DFT results

α-Cu2V2O7
functional: Meep, on r2SCAN+U with the gap of HSE06
wire grid polarizer contrast ratio at 193 nm: 36.4 dB
193 nm transmittance as a wire-grid polarizer: 29 %

Pb2Bi7Se (R3m, rhombohedral)
functional: r2SCAN+rVV10
bulk modulus K: 33 GPa

CaLa4O6 (C2/m, monoclinic)
functional: DFT (r2SCAN)
lowest of the three principal plasma energies: 0.17 eV
principal plasma energy ratio ħω_p,mid/ħω_p,max: 0.92
solar absorptance α_s (flat surface): 61 %
visible light transmittance of a film 10 nm thick: 84 %
−ε′/ε″ (633 nm): 0.36
reflectivity R(λ = 633 nm): 34 %

OsTeSe (P213), no spin
functional: hybrid DFT (HSE06)
theoretical E_g^dir: 0.95 eV
volumetric mass density: 11.19 g/cm³

NaC4 (Immm, orthorhombic)
functional: optB86b-vdW
volume: 15.3 Å³/atom

Ba4PdP2 (I-42d, tetragonal)
functional: r2SCAN+rVV10
volumetric mass density: 5.21 g/cm³
decomposition energy (negative if stable): 0 meV per atom
E_coh: 3.98 eV per atom

LiBO2 (31-1) (C2/m, monoclinic)
functional: DFT (r2SCAN)
E_surf: 0.32 J/m^2

AlMo(BO3)2 (R-3, rhombohedral), temperature: 300, grain: 20
functional: r2SCAN+U
remark: without scattering by spins
largest eigenvalue of κ_lat (r2SCAN+U, phonon BTE, T = 300 K): 35.41 W/mK
average lattice thermal conductivity of the isotopically pure crystal at 300 K (BTE, r2SCAN+U): 34.62 W/mK
BTE-calculated LTC along the a axis at 300 K using r2SCAN+U: 35.41 W/mK
lattice contribution to the thermal conductivity along b at 300 K (Peierls–Boltzmann equation, r2SCAN with a Hubbard U correction): 35.41 W/mK
lattice thermal conductivity along the c axis at 300 K (BTE, r2SCAN+U): 27.04 W/mK

CsTlBr3 (Fm-3m, cubic)
functional: Boltzmann transport at a constant relaxation time (r2SCAN's bands fitted to HSE06's, with spin-orbit coupling)
(S²σ)_max for electron doping (CRTA, τ = 10 fs, T = 600 K): 23.2 μW/(cm K²)
maximum n-type power factor along the best axis at 600 K (τ = 10 fs): 23.2 μW/(cm K²)
(S²σ)_max for hole doping (CRTA, τ = 10 fs, T = 600 K): 44.1 μW/(cm K²)
maximum p-type power factor along the best axis at 600 K (τ = 10 fs): 44.1 μW/(cm K²)
intrinsic (undoped) thermoelectric power at 600 K: -181 uV/K
electron conductivity effective mass at n = 10²¹ cm⁻³ and 600 K: 0.39 m₀

Ba3Sn2SbO9 (11-22) (P-3m1, trigonal)
functional: DFT (r2SCAN)
E_surf: 0.88 J/m^2

Pb5Bi2Te8 (C2/m, monoclinic)
functional: r2SCAN+rVV10
remark: without spin-orbit coupling
theoretical energy gap: 0.06 eV

tetragonal LaVO4 (I41/amd)
functional: hybrid DFT (HSE06)
κ_ph at 300 K along the most thermally conductive direction, from the BTE at the HSE06 level: 10.13 W/mK

Sc3Ga5 (Pnma)
functional: DFT (r2SCAN)
enthalpy of formation: -0.66 eV per atom

NaLiTe (P4/nmm, tetragonal)
functional: a calculation of effective masses (r2SCAN on HSE06+D3's structure, without spin-orbit coupling)
energy of the lowest opposite-spin conduction state above the conduction band minimum: 0.00 eV
energy of the next band above the CBM at the same k-point, relative to the CBM: 0.28 eV
closest approach in energy of the top valence band to the next lower band around the VBM: 0.00 eV
lowest hole effective mass in any crystal direction: 1.31 m₀
largest principal effective mass of holes: 1.49 m₀
energy separation between the VBM and the opposite-spin valence band edge: 0.00 eV

Zr3OS5 (Cm, monoclinic)
functional: hybrid DFT (HSE06)
HSE06 minimum same-k energy spacing from the lowest conduction band to the next near the conduction band minimum (up to 5 eV): 0.39 eV
limited electron density-of-states effective mass (HSE06): 0.95 m₀

hexagonal BaCoO3
functional: r2SCAN+U
volumetric mass density: 6.13 g/cm³
decomposition energy (negative if stable): -28 meV per atom
measured: density 6.1 g/cm³ (BaNiO3 type)

LaZn10Al2 (Fmmm, orthorhombic)
functional: DFT (r2SCAN)
volumetric mass density: 6.72 g/cm³
decomposition energy (negative if stable): 46 meV per atom
E_coh: 2.19 eV per atom
density of states at the Fermi energy: 0.26 per eV per atom

CuPdPt2O7 (Cmmm)
functional: r2SCAN+U
shear elastic modulus: 26 GPa
E: 73 GPa

GeSiSe3 (C2/m, monoclinic)
functional: r2SCAN+rVV10
lattice thermal conductivity along the a axis at 300 K from the Boltzmann transport equation with r2SCAN: 3.39 W/mK
r2SCAN lattice thermal conductivity κ_L in the b direction at 300 K from the phonon Boltzmann equation: 10.00 W/mK
lattice thermal conductivity along [001] at 300 K obtained by solving the BTE with r2SCAN force constants: 0.79 W/mK
r2SCAN BTE mean free path Λ_50 at 50% thermal conductivity accumulation at 300 K: 21.7 nm
lattice contribution to the thermal conductivity at 300 K (directional average, single isotope per element, r2SCAN + BTE): 4.93 W/mK
4ph scattering rate Γ_4ph normalised by the total rate for heat-carrying modes at 300 K (BTE with r2SCAN force constants): 9.0 %

SrRh2Al4Si2 (P4/mmm, tetragonal)
functional: DFT (r2SCAN)
volumetric mass density: 5.02 g/cm³
decomposition energy (negative if stable): 43 meV per atom
E_coh: 4.73 eV per atom
density of states at the Fermi energy: 0.10 per eV per atom

ZnSiO3 (P21, monoclinic)
functional: hybrid DFT (HSE06)
theoretical E_g^dir: 5.52 eV

tetradymite-type Bi2Te2Se, temperature: 600, bands: hse06, carriers: holes, doping: 19
functional: r2SCAN's bands fitted to HSE06's (with spin-orbit coupling)
HSE06+SOC band gap of the bands used: 0.27 eV

D019 Ti3In (P63/mmc)
functional: DFT (r2SCAN)
shear elastic modulus: 49 GPa
E: 130 GPa

HfV2O6 (C2/m, monoclinic)
functional: r2SCAN+U
volume: 13.6 Å³/atom

cubic Sc2O3 (Ia-3, cubic)
functional: DFT (r2SCAN)
enthalpy of formation: -3.86 eV per atom
measured: formation enthalpy -455.4 kcal/mol (298 K)

Ta3N (R-3c, rhombohedral)
functional: r2SCAN, with independent particles
k (film, λ = 248 nm): 2.52
film refractive index at 248 nm: 2.13

MgHg2Se3 (Cmc21)
functional: r2SCAN+rVV10
theoretical energy gap: 0.64 eV

ThIrSb (F-43m, cubic), temperature: 300
functional: DFT (PBEsol)
phonon contribution to the thermal conductivity along c at 300 K (Peierls–Boltzmann equation, GGA-PBEsol): 2.03 W/mK

CuBe2Al4 (Cmcm, orthorhombic)
functional: DFT (r2SCAN)
net magnetization: 0.00 μB/atom

La2RhIrO6 (C2/m, monoclinic), temperature: 300
functional: DFT (r2SCAN)
lattice thermal conductivity along [001] at 300 K obtained by solving the BTE with r2SCAN force constants: 15.45 W/mK

LiBe2AlS4 (Pna21)
functional: DFT (r2SCAN)
enthalpy of formation: -1.31 eV per atom

Si2CS2 (I-4m2), temperature: 300
functional: r2SCAN+rVV10
lattice contribution to the thermal conductivity at 300 K (directional average, single isotope per element, r2SCAN + BTE): 105.39 W/mK
4ph scattering rate Γ_4ph normalised by the total rate for heat-carrying modes at 300 K (BTE with r2SCAN force constants): 4.7 %
r2SCAN BTE mean free path Λ_50 at 50% thermal conductivity accumulation at 300 K: 162.8 nm